Measurements on NbS2 (phase not stated) find a band gap of 0 eV (a metal, no gap). When NbS2 (P63mc) is calculated with LDA (VWN), the calculated electronic band gap is 0.00 eV.
We ran DFT (PBEsol) on a (111) film of HfIr3 (about 9 Å thick, with V for the outermost Hf) and found that its electronic DOS in a window of about ±0.2 eV centered on the Fermi energy is 1.144 states/eV per atom.
We ran revPBE on the (100) surface of Bi2O2S (I4/mmm) (7.6 Å thick) (remark: doubtful: it includes the strain energy of another functional's geometry) and found that its specific surface energy is 0.22 J/m2.
We ran LAK on the Fe_Co defect in TiCoSb (R3m) (-2% biaxial strain in the (111) plane (indexed on the ordered cell), 25% Fe doping) and found that its net spin magnetic moment per cell is 1 Bohr magnetons and its largest atomic spin magnetic moment is 1.665 Bohr magnetons.
We ran HSEsol on the neutral H_i defect in GaAl3N4 (Pmc21) (32 atoms/cell) (remark: doubtful) and found that its net spin magnetic moment per cell is 0.500 Bohr magnetons and its largest atomic spin magnetic moment is 0.167 Bohr magnetons.
When the (001) surface of Pt2Mo-type VNi2 (15.0 Å thick) is calculated with DFT (PBEsol), the electronic DOS in a window of about ±0.2 eV centered on the Fermi energy is 1.086 states/eV per atom.
We ran LAK on a (110) film of Si2N2O (about 9 Å thick, with Sb for the outermost N) and found that its CBM depth below vacuum is 4.17 eV.
When Te substituting for P in zinc-blende AlP (F-43m) (1 in 16) is calculated with PET-OMat-S (machine-learned potential), the ΔE_sub is 0.88 eV.
When the (010) surface of CdHgZnS3 (Imm2) (4.0 Å thick) is calculated with DFT (LDA), the CBM depth below vacuum is 4.15 eV.
We ran PBE0@PBE on the (100) surface of LaSi2NbO8 (I-4m2) (3.5 Å thick) and found that its calculated minimum direct band gap is 4.161 eV.
When the (10-10) surface of Ni6AuCu2Sn3 (P-3m1) (3.6 Å thick) is calculated with r2SCAN+rVV10, the electronic DOS in a window of about ±0.2 eV centered on the Fermi energy is 0.605 states/eV per atom.
We ran PBEsol+D3(BJ) on the (010) surface of InAlO3 (Cc) (12.3 Å film) (remark: doubtful: it includes the strain energy of another functional's geometry) and found that its specific surface energy is 1.46 J/m2.
When the N_Si defect (next to 1 C) in Si7C (P-43m) (1 out of 28) is calculated with DFT (r2SCAN), the unit cell dimension a is 5.136 angstrom, the mean distance between the dopant and the closest atom is 1.778 angstrom and the relative variation of the volume per atom is -2.003 %.
When the (110) surface of TiMoN (I41md) (5.9 Å film) is calculated with vdW-DF-C09, the E_vac − EF is 3.26 eV.
When a neutral N vacancy in Ge3N4 (I-43d) (28-atom cell, Ge-rich) is calculated with SevenNet-0 (machine-learned potential), the E_form is 1.71 eV.
When a freestanding sheet of MgSn2GeO4 (Pm) (1L nanosheet) is calculated with rVV10 (remark: doubtful), the CBM depth below vacuum is 2.34 eV.